First-principles data

1. alpha-cristobalite SiO2 (101) surface carrying 4.9 × 10¹⁴ single silanols/cm², band of the torsion of OH bonded to Si (mixed with the bend of OH bonded to Hf and Zr; one mode per cell) at the reacting site after the step Zr-O-H* + HfCl4 → Zr-O-HfCl3* + HCl (earlier: ZrCl4 binds at O-H and loses Cl as HCl, then H2O replaces the grafted group's Cl with OH, releasing HCl (three times)), A_cell = 1.6 nm²: rev-vdW-DF2 (remark: such values missed their lab check in r2SCAN+rVV10; the product may have lower forms; less sure, as it couples to atoms that were held) harm. freq. 503 cm⁻¹